DFT results

| Formula | Symmetry | Case | Theory | Result |
|---|---|---|---|---|
| GeAsSe | C2/m | (100) surface, ending in Se over As, from the bulk band edges | DFT-HSE06 | IP 5.21 eV |
| Fe$_{2}$Al$_{3}$Si (1 1 0) surface | No. 227 | terminated by Fe$_{2}$Al$_{2}$Si over Fe | DFT-r2SCAN | work function φ 4.65 eV |